Simulation summary

IrGe (space group Pnma), r2SCAN structure, axes b < a < c
functional: LAK
Fermi velocity averaged over the Fermi surface: 6.02 ×10⁵ m/s

amorphous 10:1:1 indium-gallium-zinc oxide, In atom (with a share of the trapped electrons; neighbours O at 2.16, 2.19, 2.22, 2.25 and 2.43 Å; nearest metal In at 3.01 Å; 2.09 Å from the defect) at an O vacancy (charge 0; the missing O was bonded to 3 In; nearest metals In at 1.4 Å, In at 2.1 Å, In at 2.2 Å, In at 3.2 Å and In at 3.6 Å)
functional: LAK ΔSCF on r²SCAN geometries
remark: not checked against measurements; a learned potential made the glass
ΔE_B(In 3d) with respect to the pristine-film In average: -0.09 eV

Si-Si bond oxidation by Cl₂ in water (silicon cluster model Si(SiH₃)₂(OH)-SiH₃), 3 additional explicit water molecules, 1 M etchant, single-step oxidation
functional: PBE0-D3(BJ)/SMD//B3LYP-D4
remark: this method missed its lab check
Gibbs energy of activation at 25 °C taken as the largest increase from the reactants or any preceding minimum: 49.6 kJ/mol
log10 of the reaction rate per bond in 1/s from the Eyring equation at 25 °C with 1 M etchant: 4.1

c-indium sesquioxide, phosphorus-on-oxygen substitution, N↑ − N↓ equivalent to 1 μB at q = +4 and 0 μB at q = +3
functional: HISS
remark: it has rearranged away from the named sites; one charge is never the lowest (negative U); the host also self-traps holes; such values missed their lab check
vertical transition energy for radiative hole capture, initial charge state +3: 0.65 eV
E_abs for hole photoemission to the valence band from q = +4 (vertical): 2.92 eV